Q: What does r2SCAN give for an O atom (bonded to 2 In, 1 Ga and 1 Zn; 2.65 Å from the defect) at interstitial H (charge +1; as a hydroxyl; nearest metals Ga at 2.4 Å, In at 2.6 Å, In at 2.8 Å, Zn at 2.9 Å and Ga at 3.1 Å) in amorphous InGaZnO4 cooled from the melt at 270 K/ps (remark: such values missed their lab check; a learned potential made the glass)?
A: The ¹⁷O quadrupole coupling constant (C_Q) is 2.97 MHz and the electric field gradient asymmetry parameter is 0.81.